LaCuNb2O7Cl (P4/mmm) by r2SCAN+U => electrons per atom (filled shells, La 5d) 1.1, band centre from the valence band top (filled shells, La 5d) -3.06 eV, electrons per atom (filled shells, La 4f) 0.2, band centre from the valence band top (filled shells, La 4f) -1.96 eV, electrons per atom (filled shells, Cu 3d) 9.2, band centre from the valence band top (filled shells, Cu 3d) -3.55 eV
Ni₄Rh₂Pt₃ (#12) by r²SCAN => sizes of spin moments (with spin-orbit coupling, Ni) 0.97 μB, sizes of spin moments (with spin-orbit coupling, Rh) 0.87 μB, sizes of spin moments (with spin-orbit coupling, Pt) 0.39 μB, net spin moment (with spin-orbit coupling) 6.44 μB per formula unit